## tetragonal intermetallic FeAl₃ (P4₂/mnm, No. 136)
r²SCAN results
mean atomic volume: 15 A^3/atom